{"compound": "NaLiAl2Si4O12", "space_group": "C2, monoclinic", "method": "r2SCAN", "remark": "doubtful: it includes the strain energy of another functional's geometry", "excess enthalpy over a mechanical mixture of C2/c NaAlSi2O6 and C2/c LiAlSi2O6 [meV/atom]": 5.519}